DFT results

Zr2HfSe6 in C2/m, #12 was studied in PET-OMat-S+D3(BJ) (machine-learned potential), where its atomic volume equals 24.3 Å³ per atom.